First-principles data

| Compound | Symmetry | observed | Theory | Bulk modulus [GPa] |
|---|---|---|---|---|
| zinc telluride (ZnTe) | P6$_4$22 | ZnTe (zincblende, F-43m): bulk modulus 52.8 GPa (low-temperature limit) | DFT (r2SCAN) | 54 |
| Tl$_3$Pt$_2$ | P$\bar{3}$m1 | - | HSE12s | 90 |